Task: estimate the HSE06 hybrid DFT result for CdO in I4/m (+3.6% uniaxial strain along [100], other dimensions held).
Answer: average nearest-neighbour interatomic distance 2.156 Å, shortest Cd–neighbor distance in the first coordination shell 2.148 Å and largest Cd–ligand distance in the first coordination shell 2.273 Å

Q: What does r2SCAN meta-GGA give for cubic intermetallic NbPtGa in F4̄3m, No. 216 (uniaxial [001] strain of +2%, laterally clamped)?
A: The average nearest-neighbour interatomic distance is 2.627 Å, the shortest Ga–neighbor distance in the first coordination shell is 2.627 Å and the largest Ga–ligand distance in the first coordination shell is 2.627 Å.

Task: estimate the r2SCAN meta-GGA result for RuGa2 in Fddd (+2.25% biaxial strain in the (001) plane, other dimensions held).
Answer: average nearest-neighbour interatomic distance 2.571 Å, shortest Ga–neighbor distance in the first coordination shell 2.571 Å and largest Ga–ligand distance in the first coordination shell 2.863 Å

Task: estimate the r2SCAN meta-GGA result for Y2Se3 in R-3c (on the lattice of La2Se3).
Answer: average nearest-neighbour interatomic distance 2.983 Å and ⟨d_NN⟩ (Y site, 6-fold coordination) 3.009 Å

Task: estimate the r2SCAN+D3(BJ) result for rhombohedral Zr₃S₂Se₄ in R3, No. 146 (uniaxial [0001] strain of +2%, laterally clamped).
Answer: average nearest-neighbour interatomic distance 2.618 Å, shortest Se–neighbor distance in the first coordination shell 2.689 Å and largest Se–ligand distance in the first coordination shell 2.697 Å

Q: What does HSE06 hybrid DFT give for orthorhombic Ge₂ZrTiO₈ in Cmm2, No. 35 (cell parameters taken from Hf₂ZrTiO₈)?
A: The average nearest-neighbour interatomic distance is 1.924 Å and the ⟨d_NN⟩ (Ge site, 6-fold coordination) is 1.994 Å.

Q: What does DFT (PBEsol) give for orthorhombic Ti₄Ta₄SiGe₃ in Amm2, No. 38 (cell parameters taken from Zr₄Ta₄SiGe₃)?
A: The average nearest-neighbour interatomic distance is 2.732 Å and the ⟨d_NN⟩ (Ti site, 5-fold coordination) is 2.756 Å.

Q: What does r2SCAN meta-GGA give for hexagonal yttrium disilicide (uniaxial [0001] strain of +1.6%, laterally clamped)?
A: The average nearest-neighbour interatomic distance is 2.606 Å, the shortest Si–neighbor distance in the first coordination shell is 2.356 Å and the largest Si–ligand distance in the first coordination shell is 2.356 Å.

Q: What does HSE06+D3 give for montroydite (mercuric oxide) in Pnma, No. 62 ([100], [001] shear strain component = +1.12%) (remark: doubtful: two programs disagree under rVV10)?
A: The average nearest-neighbour interatomic distance is 2.029 Å, the shortest Hg–neighbor distance in the first coordination shell is 2.027 Å and the largest Hg–ligand distance in the first coordination shell is 2.033 Å.

Task: estimate the r2SCAN meta-GGA result for monoclinic magnesium copper fluoride (MgCuF₄) in P2₁/c, No. 14 (cell parameters taken from MgAgF₄) (remark: doubtful: two programs disagree under PBEsol).
Answer: average nearest-neighbour interatomic distance 1.960 Å and ⟨d_NN⟩ (Cu site, 4-fold coordination) 1.969 Å

Q: What does r2SCAN meta-GGA give for orthorhombic scandium vanadium boride (ScVB₄) in Immm, No. 71 (cell parameters taken from ScTaB₄)?
A: The average nearest-neighbour interatomic distance is 1.996 Å and the ⟨d_NN⟩ (V site, 12-fold coordination) is 2.460 Å.

Task: estimate the r2SCAN meta-GGA result for tetragonal MgAl₂GeN₄ in I4̄2m, No. 121 ((100) plane strained biaxially by +3%, remaining dimensions unchanged).
Answer: average nearest-neighbour interatomic distance 1.935 Å, shortest N–neighbor distance in the first coordination shell 1.902 Å and largest N–ligand distance in the first coordination shell 2.101 Å

Task: estimate the r2SCAN meta-GGA result for tetragonal B₃N₂P in I4̄m2, No. 119 ((110) plane strained biaxially by +1.5%, remaining dimensions unchanged).
Answer: average nearest-neighbour interatomic distance 1.693 Å, shortest N–neighbor distance in the first coordination shell 1.653 Å and largest N–ligand distance in the first coordination shell 1.660 Å

Task: estimate the DFT (PBEsol) result for orthorhombic barium calcium sulfide (Ba₂CaS₃) in Immm, No. 71 (cell parameters taken from Ba₂SrS₃).
Answer: average nearest-neighbour interatomic distance 3.036 Å and ⟨d_NN⟩ (Ca site, 6-fold coordination) 3.013 Å

Q: What does r2SCAN meta-GGA give for tetragonal intermetallic ZrAu in P4/mmm, No. 123?
A: The average nearest-neighbour interatomic distance is 2.983 Å, the length of lattice vector a is 3.121 Å, the length of lattice vector c is 4.016 Å and the ⟨d_NN⟩ (Zr site, 12-fold coordination) is 3.029 Å.

Q: What does r2SCAN meta-GGA give for CdPbAs2 in I-42d (on the lattice of CdSnAs2)?
A: The average nearest-neighbour interatomic distance is 2.625 Å and the ⟨d_NN⟩ (Pb site, 4-fold coordination) is 2.676 Å.

Task: estimate the r2SCAN meta-GGA result for ZrMnCoGe in F-43m (on the lattice of TiMnCoGe).
Answer: average nearest-neighbour interatomic distance 2.498 Å and ⟨d_NN⟩ (Zr site, 8-fold coordination) 2.498 Å

Task: estimate the r2SCAN meta-GGA result for tetragonal hafnium chromium nitride (HfCr₂N) in P4/nmm, No. 129 (cell parameters taken from HfV₂N).
Answer: average nearest-neighbour interatomic distance 2.240 Å and avg. 1NN shell distance (Cr site) 2.571 Å

Q: What does r2SCAN meta-GGA give for stannite Cu2CdSnSe4 in I-42m (-3.6% biaxial strain in the (100) plane, other dimensions held)?
A: The average nearest-neighbour interatomic distance is 2.409 Å, the shortest Se–neighbor distance in the first coordination shell is 2.357 Å and the largest Se–ligand distance in the first coordination shell is 2.598 Å.

Task: estimate the HSE06+D3 result for monoclinic tellurium disulfide in C2, No. 5 ([001], [010] shear strain component = +2.25%).
Answer: average nearest-neighbour interatomic distance 2.176 Å, shortest Te–neighbor distance in the first coordination shell 2.418 Å and largest Te–ligand distance in the first coordination shell 2.419 Å

Task: estimate the r2SCAN meta-GGA result for InAlPSb in R3m (on the lattice of InGaPSb).
Answer: average nearest-neighbour interatomic distance 2.537 Å and ⟨d_NN⟩ (Al site, 4-fold coordination) 2.565 Å

Q: What does r2SCAN meta-GGA give for rhombohedral magnesium silicon nitride in R3m, No. 160 (cell parameters taken from MgGeN₂)?
A: The average nearest-neighbour interatomic distance is 1.820 Å and the avg. 1NN shell distance (Si site) is 1.652 Å.

Task: estimate the r2SCAN meta-GGA result for monoclinic Rb₂H₂Se in C2/c, No. 15 (cell parameters taken from Rb₂H₂Te).
Answer: average nearest-neighbour interatomic distance 2.428 Å and ⟨d_NN⟩ (Se site, 10-fold coordination) 3.719 Å

Task: estimate the HSE06 hybrid DFT result for YIn4GaN6 in C2/m (on the lattice of ScIn4GaN6).
Answer: average nearest-neighbour interatomic distance 2.230 Å and ⟨d_NN⟩ (Y site, 6-fold coordination) 2.312 Å

Q: What does r2SCAN meta-GGA give for orthorhombic intermetallic Ti₂Co₂Cu in Immm, No. 71 (cell parameters taken from Ti₂Co₂Al)?
A: The average nearest-neighbour interatomic distance is 2.336 Å and the ⟨d_NN⟩ (Cu site, 4-fold coordination) is 2.454 Å.

Q: What does r2SCAN meta-GGA give for cubic intermetallic TiRuAl₂ in Fm3̄m, No. 225 (cell parameters taken from TiAgAl₂)?
A: The average nearest-neighbour interatomic distance is 2.754 Å and the ⟨d_NN⟩ (Ru site, 8-fold coordination) is 2.754 Å.

Task: estimate the r2SCAN meta-GGA result for tetragonal gold(I) chloride in I4₁/amd, No. 141 (remark: doubtful).
Answer: average nearest-neighbour interatomic distance 2.307 Å

Q: What does DFT (PBEsol) give for hexagonal intermetallic Li₃Ru in P6₃/mmc, No. 194 (cell parameters taken from Mg₃Ru)?
A: The average nearest-neighbour interatomic distance is 2.726 Å and the ⟨d_NN⟩ (Li site, 12-fold coordination) is 2.914 Å.

Q: What does DFT (PBEsol) give for Lu2PdAg in P4/mmm (on the lattice of Y2PdAg)?
A: The average nearest-neighbour interatomic distance is 3.022 Å and the ⟨d_NN⟩ (Lu site, 14-fold coordination) is 3.254 Å.

Q: What does r2SCAN meta-GGA give for YRuAl in P-6m2 (on the lattice of YRuGa)?
A: The average nearest-neighbour interatomic distance is 2.694 Å and the ⟨d_NN⟩ (Al site, 3-fold coordination) is 2.500 Å.

Task: estimate the r2SCAN meta-GGA result for cubic intermetallic IrAgCuAl in F4̄3m, No. 216 (cell parameters taken from IrPdCuAl).
Answer: average nearest-neighbour interatomic distance 2.587 Å and ⟨d_NN⟩ (Ag site, 8-fold coordination) 2.587 Å

Q: What does r2SCAN meta-GGA give for LiZrRhSn in F-43m (-2.25% biaxial strain in the (001) plane, other dimensions held)?
A: The average nearest-neighbour interatomic distance is 2.748 Å, the shortest Sn–neighbor distance in the first coordination shell is 2.748 Å and the largest Sn–ligand distance in the first coordination shell is 2.748 Å.